When SiI_ads → I_ads + Si_ads on the (110) surface of molybdenum is calculated with harmonic transition-state theory on r2SCAN+rVV10//rev-vdW-DF2 (remark: the same calculation in rev-vdW-DF2 missed its lab check on barriers; the saddle is mainly another motion than the bond's breaking), the log10(kf/s⁻¹) at 200 °C is 10.6, the log10(kf/s⁻¹) at 300 °C is 10.9, the log10(kf/s⁻¹) at 400 °C is 11.1 and the base-10 logarithm of the per-site reverse rate constant in s⁻¹ at 300 °C and unit coverages is -1.0.
We ran HSE06//r2SCAN+rVV10 on α-cristobalite SiO2(101) with 4.9 single silanols per nm², after adsorbing 2.5 HF per nm² (1.63 nm² cell) and found that its slab VBM vs. vacuum is -9.38 eV and its LUMO energy of the slab with respect to the vacuum level is -1.63 eV.
We ran HSE06 ΔSCF on r2SCAN+rVV10 geometries on a Hf atom (bonded to 4 Br, and to 3 O of the surface) of intact adsorbed HfBr4 on hydroxylated α-Al2O3(0001), with 15.3 bridging OH per nm² (coverage 0.73 per nm²) (remark: not checked against measurements; less sure for a transition metal in a compound) and found that its Hf 4f7/2 XPS peak shift in binding energy, referenced to Hf with 4 bonded Br neighbours in HfBr4 vapour is -2.56 eV.
When an O atom (bonded to 2 In and 2 Zn; 3.72 Å from the defect) at an O vacancy holding one H (charge -1; as H on metal; the missing O was bonded to 2 Ga and 2 Zn; nearest metals Zn at 2.0 Å, Ga at 2.0 Å, Zn at 2.0 Å, Ga at 2.4 Å and Zn at 3.3 Å) in amorphous form of InGaZnO4 is calculated with r²SCAN (remark: such values missed their lab check; a learned potential made the glass; metals trap two of the electrons, and in HSE06 such forms are almost never as stable as charge +1), the ¹⁷O NMR quadrupolar coupling parameter C_Q is -1.97 MHz and the EFG asymmetry parameter η is 0.56.
We ran r²SCAN on Cu(i)–Si(Hf) in monoclinic HfO2 (charge +1, C1 symmetry, atom: the defect's Si, with 5 O and 1 Cu as neighbours) (remark: the structure may be metastable in r2SCAN) and found that its on-site force constant along the stiffest axis (all other atoms fixed) is 35.6 eV/Å², its second-largest eigenvalue of the single-atom Hessian (all other atoms frozen) is 26.3 eV/Å² and its minimum principal value of the onsite force-constant tensor Φii (all other atoms clamped) is 14.3 eV/Å².
When the reaction BH3(g) → BH2* + H* (dissociative adsorption; BH2 goes to the Ge atom and H to the Si atom) at two bonded surface atoms (bare Si and bare Ge) on Si(110) with H termination away from the reaction site (1.25 nm² supercell) is calculated with rev-vdW-DF2//r2SCAN+rVV10 (remark: r2SCAN+rVV10 missed its lab check on barriers), the Ea from the adsorbed state is 0.09 eV, the TS energy vs. separated reactants is -1.29 eV and the reverse activation barrier Ea(rev) is 0.32 eV.
When an O atom (neighbours Ga at 1.87 Å (which has 4 O), In at 2.11 Å (4 O), In at 2.15 Å (5 O); 2.5 Å from the defect) at an O vacancy (charge 0; the missing O was bonded to 3 In; nearest metals In at 1.8 Å, In at 2.3 Å, In at 2.3 Å, In at 3.1 Å and In at 3.6 Å) in amorphous 10:1:1 indium-gallium-zinc oxide is calculated with r2SCAN ΔSCF (remark: not checked against measurements; a learned potential made the glass; it may ionize in a larger cell), the O 1s core-level shift (CLS) from the mean O binding energy in the pristine film is 0.37 eV.
When Al on Ga's site next to interstitial N in wurtzite GaN (space group P63mc) (charge +2, spin 1/2, about C1 symmetry, nucleus: Ga with 4 N at 1.92 to 1.97 Å, 5.36 Å from the atom with the most spin) is calculated with r2SCAN on HSE06 geometries, the CQ(⁶⁹Ga) is -9.29 MHz and the spin density integrated over the atom's Voronoi cell is 0.002 electrons.
When the Mo solute atom at the (0001) surface of Ru (space group P63/mmc, hexagonal) (unreconstructed vicinal (01-19) surface, close-packed B steps (triangular microfacet) alternating with A steps, mean terrace width 10.5 Å, Mo substituting for a surface Ru atom at the terrace center, one Mo per 8.1 Å of step length) is calculated with GGA-PBEsol, the magnetic moment on the Mo atom is 0.0 Bohr magnetons.
When an ordered monolayer of the aminosilane C22H49NSi (O-H* + R-SiMe2(NMe2) → O-SiMe2R* + HNMe2, R = octadecyl) on (0001)-oriented β-Si3N4 functionalized with OH (6.0 nm⁻²) and NH (6.0 nm⁻²) (coverage 2 molecules nm⁻², 1 per surface cell) is calculated with rev-vdW-DF2 (remark: this kind of calculation missed its lab check), the z_max(molecules) − z_max(uncoated surface), excluding H atoms is 10.8 Å.
We ran HSE06 on r2SCAN geometries on interstitial F at the Frank partial of interstitial type in Si (space group Fd-3m) (Burgers vector 1/3⟨111⟩, line along ⟨110⟩, fault plane (111), core structure: 5/7 ring, with every atom fourfold, one defect per 15.4 Å of line) (remark: not checked against measurements) and found that its stable q (core site, EF − EV = Eg/2) is 1 e, its thermodynamically stable defect charge state in bulk, midgap Fermi level is 1 e and its charge transition level ε(+1/-1) in the bulk, relative to the VBM is 0.83 eV.
We ran r2SCAN+rVV10 on wurtzite-type GaN with yttrium substituted on 33.3% of the cation sites ((0001) film biaxially strained by -3%, one Ga32Y16N48 SQS, P reversal in 48 f.u., lowest path found, path unconstrained) and found that its volume per cation site (TS) is 26.64 Å3, its transition-state c/a ratio is 1.719 and its theoretical bandgap (at the transition state) is 2.25 eV.